DFT results

Within r²SCAN, Ba2Ca2Cu3HgO8 (P4/mmm, no. 123) (+2.4% strain applied along the [100] axis) is found to have a total energy per atom referenced to zero strain of 3.734 meV atom⁻¹ and a uniaxial tensile stress (negative in compression) of 3.480 GPa.

octalithium silicate (Li8SiO6) (P63cm, no. 185) ([11-20]–[1-100] shear strain: +4.5%) was studied in PBEsol, where its total energy per atom referenced to zero strain equals 3.097 meV atom⁻¹ and its shearing stress equals 2.481 GPa.

Na2FBr (Pmmn) (-0.8% biaxial strain in the (100) plane) was studied in CHGNet 0.3.0 (machine-learned potential), where its total energy per atom referenced to zero strain equals 0.547 meV atom⁻¹ and its direction-averaged in-plane stress σip (positive for tension) equals -0.504 GPa.

W2Ag (Fmmm) (+1.5% uniaxial strain along [100], other dimensions held) was studied in EAM (force field), where its total energy per atom referenced to zero strain equals 4.122 meV atom⁻¹ and its uniaxial tensile stress (negative in compression) equals 5.204 GPa.

In4Al2P3Sb3 (Cm) (+3.6% uniaxial strain along [100]) was studied in PBE, where its total energy per atom referenced to zero strain equals 7.540 meV atom⁻¹ and its uniaxial tensile stress (negative in compression) equals 2.346 GPa.

AlLuO6Sc2 (P-6m2, no. 187) (+3% uniaxial deformation along [0001], cell otherwise fixed) was studied in PET-OMat-S (machine-learned potential), where its total energy per atom referenced to zero strain equals 8.147 meV atom⁻¹ and its uniaxial tensile stress (negative in compression) equals 6.906 GPa.

An ultrathin sheet of zirconium disulfide (ZrS2) (+1.2% in-plane uniaxial strain perpendicular to the shortest lattice vector) was studied in LDA, where its total energy per atom referenced to zero strain equals 1.335 meV atom⁻¹ and its σ2D (uniaxial, tensile positive) equals 0.947 N/m.

ordered In0.5Ga0.5Sb (P3m1, no. 156) (-1% biaxial strain parallel to (0001)) was studied in SevenNet-0 (machine-learned potential), where its total energy per atom referenced to zero strain equals 1.163 meV atom⁻¹ and its direction-averaged in-plane stress σip (positive for tension) equals -0.556 GPa.

Cd3S2Te (P3m1) (-3% biaxial strain in the (0001) plane) was studied in Stillinger-Weber (force field), where its total energy per atom referenced to zero strain equals 18.56 meV atom⁻¹ and its direction-averaged in-plane stress σip (positive for tension) equals -3.879 GPa.

C5Ta3TiV (I4mm, no. 107) (+0.75% strain applied along the [001] axis) was studied in MACE-MPA-0 (machine-learned potential), where its total energy per atom referenced to zero strain equals 1.155 meV atom⁻¹ and its uniaxial tensile stress (negative in compression) equals 4.591 GPa.

Within rigid-ion Morse (force field), tetragonal zirconia (+0.5% strain applied along the [110] axis) (remark: doubtful) is found to have a total energy per atom referenced to zero strain of 0.543 meV atom⁻¹ and a uniaxial tensile stress (negative in compression) of 3.140 GPa.

ordered In0.5Ga0.5Te (I222, no. 23) (+2% biaxial strain in (100), no Poisson relaxation) was studied in PBE, where its total energy per atom referenced to zero strain equals 2.780 meV atom⁻¹ and its direction-averaged in-plane stress σip (positive for tension) equals 0.831 GPa.

Within GFN1-xTB (tight binding), Mo2S6W (Cm, no. 8) (-0.75% strain applied along the [010] axis) is found to have a total energy per atom referenced to zero strain of 0.476 meV atom⁻¹ and a uniaxial tensile stress (negative in compression) of -1.204 GPa.

Co4HfZrSi4 (C2/m) (-2.4% biaxial strain in the (001) plane) was studied in PET-OMat-S (machine-learned potential), where its total energy per atom referenced to zero strain equals 16.41 meV atom⁻¹ and its direction-averaged in-plane stress σip (positive for tension) equals -8.448 GPa.

Hg2ZnTe3 (Imm2) (+1% uniaxial strain along [010]) was studied in Stillinger-Weber (force field), where its total energy per atom referenced to zero strain equals 0.434 meV atom⁻¹ and its uniaxial tensile stress (negative in compression) equals 0.453 GPa.

TlSbPF (R3m) (-1.5% uniaxial strain along [1-100]) was studied in LDA (remark: doubtful: it relaxed to a cell whose proportions differ from the given one's by over 8%), where its total energy per atom referenced to zero strain equals 0.595 meV atom⁻¹ and its uniaxial tensile stress (negative in compression) equals -0.583 GPa.

ordered W0.8Mo0.2 (C2/m, no. 12) (+2.4% biaxial strain parallel to (100)) was studied in PET-OMat-S (machine-learned potential), where its total energy per atom referenced to zero strain equals 27.70 meV atom⁻¹ and its direction-averaged in-plane stress σip (positive for tension) equals 11.15 GPa.

ordered Sn0.5Ge0.5O2 (I-4m2, no. 119) (+2.4% uniaxial deformation along [001], cell otherwise fixed) was studied in rigid-ion Morse (force field), where its total energy per atom referenced to zero strain equals 5.061 meV atom⁻¹ and its uniaxial tensile stress (negative in compression) equals 5.620 GPa.

Within SevenNet-0 (machine-learned potential), GeIn2O7Si (Cm, no. 8) (+1.6% biaxial strain in (100), no Poisson relaxation) is found to have a total energy per atom referenced to zero strain of 5.903 meV atom⁻¹ and a direction-averaged in-plane stress σip (positive for tension) of 4.446 GPa.

Within SevenNet-0 (machine-learned potential), Co9FeMnPt (P3m1, no. 156) (+1% biaxial strain parallel to (0001)) is found to have a total energy per atom referenced to zero strain of 2.204 meV atom⁻¹ and a direction-averaged in-plane stress σip (positive for tension) of 3.071 GPa.

CrMoN2 (P3m1, no. 156) (-1% biaxial strain parallel to (0001)) was studied in PET-OMat-S (machine-learned potential), where its total energy per atom referenced to zero strain equals 3.590 meV atom⁻¹ and its direction-averaged in-plane stress σip (positive for tension) equals -6.505 GPa.

Within r²SCAN, aluminum (Al) (-1.2% biaxial strain parallel to (110)) (remark: doubtful: it includes the strain energy of another functional's geometry) is found to have a total energy per atom referenced to zero strain of 0.534 meV atom⁻¹.

ordered Cd0.5Zn0.5SnO3 (R3, no. 146) ([11-20]–[0001] shear strain: +3%) was studied in PBE, where its total energy per atom referenced to zero strain equals 0.676 meV atom⁻¹ and its shearing stress equals 0.580 GPa.

gallium nitride (GaN) (+2.4% strain applied along the [1-100] axis) was studied in GFN1-xTB (tight binding), where its total energy per atom referenced to zero strain equals 3.344 meV atom⁻¹ and its uniaxial tensile stress (negative in compression) equals 3.450 GPa.